Computed values

Rh2Co (C2/m), +1.5% uniaxial strain along [010] / GGA-PBEsol (remark: doubtful) / magnetic moment 0.8 μB per atom
vanadium(IV) selenide (#160), under 0.5 GPa pressure / r²SCAN / magnetic moment 0.3 μB per atom
CoCuBi (F-43m) / optPBE-vdW / magnetic moment 0.3 μB per atom
SrCrF4 (#140), moments aligned ferromagnetically / HSE / magnetic moment 0.7 μB per atom
Cr2Ge4SeTe5 (C2/m) / GGA-PBEsol / magnetic moment 0.7 μB per atom
VCo5Ga6 (Immm), +3% biaxial strain in the (010) plane / GGA-PBEsol / magnetic moment 0.3 μB per atom
TaWCo3Cu (#160) / HSE / magnetic moment 1.3 μB per atom
AgCr4MnSe8 (#216), -1.6% (001) biaxial strain / r²SCAN / magnetic moment 1.1 μB per atom
Pd3Co5 (#25) / GGA-PBEsol / magnetic moment 1.2 μB per atom
Ni3AuCu2 (P6/mmm) / EV93 (remark: doubtful) / magnetic moment 0.2 μB per atom
MnOs4Co2Pd (#139) / r²SCAN (remark: doubtful: it relaxed to a cell whose proportions differ from the given one's by over 8%) / magnetic moment 1.0 μB per atom
titanium(III) oxyfluoride (#92) / PBEsol+SOC / magnetic moment 0.3 μB per atom
Ag4MoTe4 (I-42m) / HSE / magnetic moment 0.2 μB per atom
SrRuTeO6 (#149), -2.25% (0001) biaxial strain / r²SCAN+SOC / magnetic moment 0.2 μB per atom
Fe3Pt2PdNi6 (#25), under 10 GPa pressure / GGA-PBEsol / magnetic moment 1.1 μB per atom
Fe9Co2Pd (#123) / HSE / magnetic moment 2.5 μB per atom
CoIr (#156) / optB88-vdW / magnetic moment 0.8 μB per atom
Co2Ni2Cu3 (Imm2), at 16 GPa / GGA-PBEsol / magnetic moment 0.6 μB per atom
K2NiCl5 (I4mm), on the lattice of Rb2NiCl5 / HSE / magnetic moment 0.1 μB per atom
Hg2CuTi-type Mn2CuSi / PBEsol+SOC (remark: doubtful) / magnetic moment 0.2 μB per atom
CoNi2 (#12), [010] axis strained uniaxially by -1% / GGA-PBEsol / magnetic moment 1.0 μB per atom
Mo3Pt12Al (#123), fixed Cr3Pt12Al cell / GGA-PBEsol / magnetic moment 0.2 μB per atom
UCoP2 (#129), +3% strain along [001], no Poisson relaxation / HSE / magnetic moment 0.8 μB per atom
Mg2NiGaO6 (#146), -0.5% (0001) biaxial strain / GGA-PBEsol / magnetic moment 0.1 μB per atom